tetragonal MgTi2Zr3 (space group P4/mmm) by HSE06 -> elastic constant C33 141.7 GPa, elastic constant C44 55.39 GPa, Poisson's ratio (Hill average) 0.256, longitudinal speed of sound in a polycrystal 5.397 km/s, transverse speed of sound in a polycrystal 3.090 km/s, elastic Debye temperature 368.9 K
MgTiTeO6 (space group P312) by HSE06 -> elastic constant C33 158.5 GPa, elastic constant C44 47.14 GPa, Poisson's ratio (Hill average) 0.284, longitudinal speed of sound in a polycrystal 6.626 km/s, transverse speed of sound in a polycrystal 3.638 km/s, elastic Debye temperature 539.9 K